Computed values

When the (11-20) surface of CdZnS2 (P3m1) (5.9 Å film) is calculated with r²SCAN, the calculated direct band gap is 2.703 eV.